Computed values

Ag2WMg (P4/nmm) was studied in r²SCAN, where its E_f equals -0.06 eV per atom.

Within r²SCAN, Ni8Ba7KO24 (P-6m2) is found to have a magnetization M of 0.02 μB per atom.